MoSi₂ in No. 139, Pᵢ, 1 bar P2 atmosphere, in the absence of compound formation by r²SCAN (remark: not checked against measurements) → log₁₀ ceq (dissolved P atoms per host atom, T = 100 °C) -69.4, log₁₀ ceq (dissolved P atoms per host atom, T = 400 °C) -40.4, log₁₀ ceq (dissolved P atoms per host atom, T = 800 °C) -27.0
bare bixbyite Y2O3(111), etch step *Y + *OH + HBr(g) → *Y-Br + H2O(g) (HBr turning OH into H2O; once the site has reacted with 1 HBr), 1.94 nm² cell by rev-vdW-DF2//r²SCAN+rVV10 (remark: not checked against measurements) → intrinsic activation barrier (referenced to the adsorbed reactants) 0.52 eV, barrier height relative to the separated reactants 0.20 eV, Ea,rev (from adsorbed products) 1.07 eV, effective barrier (largest energy rise from an earlier to a later state along the pathway, including desorption) 0.55 eV
α-cristobalite SiO₂(101) surface with 4.9 single silanol groups/nm², reaction O-H* + SnMe4 → O-SnMe3* + CH4 (first ligand exchange), calculated in a cell of 1.63 square nanometers by transition-state theory on r²SCAN+rVV10 (remark: this method missed its lab check on barriers) → log10(k/s⁻¹) from the adsorbed state at 100 °C -1.9, log10(k/s⁻¹) from the adsorbed state at 200 °C 0.9, log10(k/s⁻¹) from the adsorbed state at 300 °C 2.8, log10(k/s⁻¹) from the adsorbed state at 400 °C 4.1
the reaction Ni(tmeda)Cl2* + AlI2* → Ni(tmeda)Cl* + AlClI2* on Al-terminated Ni2Al3(10-11), tmeda: tetramethylethylenediamine by r²SCAN+rVV10//rev-vdW-DF2 (remark: this method puts whole depositions too far uphill) → reaction energy at infinite separation of the adsorbed species -0.79 eV
near-interfacial V_O defect (neighbor substitution: 2 Hf → 2 Al) in the all-amorphous HfO₂/In₂O₃ heterostructure, z = 2.0 Å into amorphous HfO₂, with z = 0 at interface 1 by TASK (remark: one site in one model; a metastable level in HSE06; a nearby site is lower; a lower state of another sort isn't counted; includes a wider rearrangement of the stack; the same calculation in HSE06 missed its lab check) → (+1/0) charge transition level above the VBM of amorphous In₂O₃ 0.40 eV
lone Cu adatom on stepped Ni(111) at the B step (triangular microfacet) by RPBE → first-neighbour Ni distance at the step foot 2.42 angstrom, Bader atomic charge at the step foot 0.04 e, absolute Hirshfeld spin moment at the foot of the step 0.01 Bohr magnetons
(1̄11)-oriented monoclinic ZrO₂ after surface hydroxylation (4.5 × 10¹⁴ OH/cm² in bridging sites), O atom (bonded to C; accepting an H bond from O) of intact adsorbed CoCp(CO)2, surface coverage 0.75 nm⁻² by r²SCAN+rVV10 → d_O-C 1.15 angstrom, d(H···A) of the H-bond accepted from O 1.94 angstrom, height z (z = 0 at the top heavy atom of the adsorbate-free surface) 1.2 angstrom
ordered Hf₀.₅Zr₀.₅O₂ in No. 65, Be_Zr by r²SCAN with HSE06 band edges + a polaron self-interaction correction (remark: the host's gap may be too narrow; the carriers probably lie mostly on the host's atoms) → ε(2+/1-) − Ev 1.08 eV, Ec − ε(2+/1-) 4.22 eV, ε(1-/2-) − Ev 1.12 eV, Ec − ε(1-/2-) 4.17 eV
gas-phase reaction MoH2Cp2 + Si(OCH3)(OSiH3)3 → MoH(OSi(OSiH3)3)Cp2 + CH4, second reactant: a molecular model of a methoxy group; surface modeled: silica by ωB97X-D3(BJ) → TS entropy at 298 K and 1 bar relative to separated reactants (singlet pathway, step 2 of 2) -200.7 J/(mol K), zero-point part of the activation enthalpy with respect to the separated reactants in step 2 of the 2-step singlet mechanism 3.2 kJ mol⁻¹
amorphous In-Ga-Zn oxide (In:Ga:Zn = 1:1:2), Ga atom (with a share of the trapped electrons; neighbours O at 1.88, 1.91 and 1.92 Å; nearest metal Zn at 2.58 Å; 1.63 Å from the defect) at an O vacancy with one H 2.2 Å away (charge -1; as H on metal; the missing O was bonded to 2 Ga and 1 Zn; the metals nearest to the vacant site are Ga at 1.6 Å, Zn at 1.7 Å, Ga at 2.7 Å, Zn at 3.1 Å and Zn at 3.2 Å) by r²SCAN (remark: a learned potential made the glass; metals trap two of the electrons, and in HSE06 such forms are almost never as stable as charge +1; includes a lasting rearrangement of the glass) → s-electron gain inside the atomic sphere vs. the same atom with no defect 0.10
second transition state in the aqueous cleavage of the Si-O bond of Si(OSiH3)(OH)2-OH (a cluster model of SiO2) by HO2⁻ (keeping its O-O bond), 3 further explicit waters, etchant at 1 mol/L, associative path; at this point: Si-O breaks and H transfer by B3LYP-D4/C-PCM → Si–O distance to the leaving group 2.195 angstrom, imaginary frequency magnitude 170 1/cm
gaseous Ni(C2Me2)(CO)2, name: (2-butyne)dicarbonylnickel by G0W0@ωB97X-D3(BJ)//ωB97X-D3(BJ) (remark: not checked against measurements) → BE of occupied level 1 (levels counted from the highest, degeneracies grouped) 8.0 eV, BE of occupied level 2 (levels counted from the highest, degeneracies grouped) 8.2 eV, BE of occupied level 3 (levels counted from the highest, degeneracies grouped) 8.4 eV, BE of occupied level 4 (levels counted from the highest, degeneracies grouped) 8.5 eV, BE of occupied level 5 (levels counted from the highest, degeneracies grouped) 8.5 eV, BE of occupied level 6 (levels counted from the highest, degeneracies grouped) 10.1 eV
the transition state of the gas-phase oxidative addition TaHCp2 + Si2H6 → TaH(SiH3)2Cp2, singlet path by ωB97X-D3(BJ) (remark: spin-contaminated) → breaking Si–Si bond length 2.37 angstrom, breaking Si···Si Mayer bond order 0.90, r(Ta–Si) of the shorter forming bond 3.50 angstrom, Mayer bond order between Ta and Si in the shorter forming bond 0.13, Ta···Si distance, longer forming bond 3.52 angstrom, Mayer bond order of the longer nascent Ta–Si bond 0.11
YAl3N4 in Cm, Be on Al's site, an ordered alloy, on the 2a site with 4 N neighbours at a mean 1.92 Å by DD-RSH-CAM (remark: this method missed its lab check) → ε(0/1-) − Ev 1.88 eV, Ec − ε(0/1-) 2.38 eV
AbBcBbA BcCaCcB to AbBcBbA CaAbAaC sliding transition of a parallel MoSi₂N₄ bilayer, with +2% biaxial strain applied, stacking notation starts at the bottom, capitals mark anions by rev-vdW-DF2 (remark: not checked against measurements; this method probably binds layers somewhat too strongly) → interlayer BE 22.91 meV Å⁻², sliding energy barrier 13.42 meV per unit cell, area-normalized sliding barrier 1.766 meV Å⁻²
TiAl₃ in No. 139, D0₂₂, [001] uniaxial-stress tension (transverse and shear stresses zero) by r²SCAN → minimum acoustic wave modulus ρv_min² (15% strain in tension) 19.6 GPa, minimum acoustic wave modulus ρv_min² (20% strain in tension) 1.8 GPa